compound  system  method  remark  barrier height ΔE‡ referenced to the adsorbed reactant state [eV]  E_TS relative to the separated reactants [eV]  reverse barrier height measured from the adsorbed product state [eV]  effective barrier with desorption included (largest climb from any state to a later one along the reaction path) [eV]
SiO2(101) (α-cristobalite, 4.9 single silanols/nm²)  reaction Mg-O-H* + ZnEt2 → Mg-O-ZnEt* + C2H6 (next cycle's ligand exchange; following O-H* + MgCp2 → O-Mg(C5H5)* + CpH and then O-Mg(C5H5)* + H2O → O-Mg(OH)* + CpH; the grafted Mg is bonded to two O and one OH of the surface), computational cell spanning 1.63 nm^2  HSE06-D3(BJ)//r²SCAN+rVV10  r2SCAN+rVV10 missed its lab check on barriers; other bonds change too; the starting surface has a lower form  0.25  -0.83  1.62  0.25